{"compound": "ordered Hf0.8Ti0.2C", "space_group": "#12", "system": "(100) surface, 9.3 Å film", "method": "PBE", "remark": "doubtful: it includes the strain energy of another functional's geometry", "specific surface energy [J/m^2]": 4.12}
{"compound": "ilmenite-type lithium niobate", "space_group": "#148", "system": "(0001) surface, 4.7 Å film", "method": "optB88-vdW", "remark": "doubtful: it includes the strain energy of another functional's geometry", "specific surface energy [J/m^2]": 0.56}
{"compound": "MnZn", "space_group": "Pm-3m", "system": "(110) surface, 10.4 Å film", "method": "MACE-MPA-0 (machine-learned potential)", "specific surface energy [J/m^2]": 1.42}
{"compound": "CuAl3", "space_group": "#166", "system": "(11-20) surface, 8.5 Å film", "method": "EAM (force field)", "specific surface energy [J/m^2]": 1.17}
{"compound": "MgInAlO4", "space_group": "#160", "system": "(11-20) surface, 6.6 Å film", "method": "SevenNet-l3i5 (machine-learned potential)", "specific surface energy [J/m^2]": 1.11}
{"compound": "NaBi", "space_group": "P4/mmm", "system": "(110) surface, 12.0 Å film", "method": "PBE+D3", "specific surface energy [J/m^2]": 0.47}
{"compound": "ordered Ga0.6Al0.4P0.4As0.6", "space_group": "#160", "system": "(11-20) surface, 6.0 Å film", "method": "SevenNet-l3i5 (machine-learned potential)", "specific surface energy [J/m^2]": 0.71}
{"compound": "ordered RuP0.5As0.5", "space_group": "#31", "system": "(010) surface, 11.2 Å film", "method": "SevenNet-0 (machine-learned potential)", "specific surface energy [J/m^2]": 1.11}
{"compound": "wurtzite copper(I) chloride", "system": "(10-10) surface, 6.6 Å film", "method": "PBEsol", "remark": "doubtful: it includes the strain energy of another functional's geometry", "specific surface energy [J/m^2]": 0.03}
{"compound": "ordered CaSn0.5Ge0.5", "space_group": "#38", "system": "(010) surface, 4.6 Å film", "method": "r2SCAN", "specific surface energy [J/m^2]": 0.80}
{"compound": "LaLuO3 (lanthanum lutetium oxide)", "space_group": "#156", "system": "(11-20) surface, 5.6 Å film", "method": "MACE-MPA-0 (machine-learned potential)", "specific surface energy [J/m^2]": 1.13}
{"compound": "GaAlNAs", "space_group": "P3m1", "system": "(11-20) surface, 10.6 Å film", "method": "r2SCAN", "specific surface energy [J/m^2]": -0.17}
{"compound": "IrPtSi2", "space_group": "#26", "system": "(010) surface, 12.0 Å film", "method": "PBEsol", "specific surface energy [J/m^2]": 2.41}
{"compound": "Nb3B2", "space_group": "P4/mbm", "system": "(100) surface, 9.3 Å film", "method": "r2SCAN+rVV10", "remark": "doubtful: it includes the strain energy of another functional's geometry", "specific surface energy [J/m^2]": 3.50}
{"compound": "MgAg2La", "space_group": "#225", "system": "(110) surface, 7.6 Å film", "method": "PET-MAD-S 1.6 (machine-learned potential)", "specific surface energy [J/m^2]": 0.84}
{"compound": "SiC (silicon carbide)", "space_group": "#166", "system": "(11-20) surface, 10.8 Å film", "lab value": "SiC (hexagonal, P63mc): mean surface energy 3 J/m²", "method": "rev-vdW-DF2", "remark": "doubtful: it includes the strain energy of another functional's geometry", "specific surface energy [J/m^2]": 2.74}
{"compound": "Fe4Ni", "space_group": "#69", "system": "(010) surface, 6.0 Å film", "method": "SevenNet-0 (machine-learned potential)", "specific surface energy [J/m^2]": 1.40}
{"compound": "CaF2-type nickel disilicide", "system": "(111) surface, 9.4 Å film", "method": "PBE", "specific surface energy [J/m^2]": 1.00}
{"compound": "Ni2Cu5", "space_group": "#12", "system": "(100) surface, 12.4 Å film", "method": "r2SCAN+rVV10", "remark": "doubtful: it includes the strain energy of another functional's geometry", "specific surface energy [J/m^2]": 2.26}
{"compound": "bcc iron", "system": "(110) surface, 7.9 Å film", "lab value": "Fe (Im-3m): mean surface energy 2.1 J/m² (generally measured just below the melting point)", "method": "PBE", "remark": "doubtful: it includes the strain energy of another functional's geometry", "specific surface energy [J/m^2]": 2.53}
{"compound": "HfNbC2", "space_group": "#166", "system": "(11-20) surface, 9.7 Å film", "method": "rev-vdW-DF2", "remark": "doubtful: it includes the strain energy of another functional's geometry", "specific surface energy [J/m^2]": 3.72}
{"compound": "FeMn", "space_group": "P4/mmm", "system": "(101) surface, 11.9 Å film", "method": "PBEsol", "remark": "doubtful", "specific surface energy [J/m^2]": 2.97}
{"compound": "TiWAl4", "space_group": "Amm2", "system": "(010) surface, 5.8 Å film", "method": "PBE", "specific surface energy [J/m^2]": 1.76}
{"compound": "Ga2S3 (gallium(III) sulfide)", "space_group": "#148", "system": "(11-20) surface, 12.4 Å film", "method": "r2SCAN+rVV10", "remark": "doubtful: the cells may differ in a second way, such as a distortion that only some of them made, so their differences needn't come from the stated change", "specific surface energy [J/m^2]": 0.00}